Zn2AlO2N (#36) by DFT-HSE06 -> smallest principal electron effective mass (HSE06) 0.28 m₀, effective mass m* of electrons along the axis of largest mass from the HSE06 hybrid functional 0.33 m₀, assured m*_DOS,e (HSE06) 0.30 m₀, minimum vertical separation between the two lowest conduction bands near the CBM (HSE06, up to 5 eV) 3.25 eV
LaNb3O9 (#12), carriers: electrons by DFT-HSE06 -> smallest principal electron effective mass (HSE06) 0.38 m₀, effective mass m* of electrons along the axis of largest mass from the HSE06 hybrid functional 3.62 m₀, assured m*_DOS,e (HSE06) 0.76 m₀, N_v*K* (electrons, HSE06) 1.6, assured HSE06 conduction-band complexity factor 1.6, minimum vertical separation between the two lowest conduction bands near the CBM (HSE06) 0.04 eV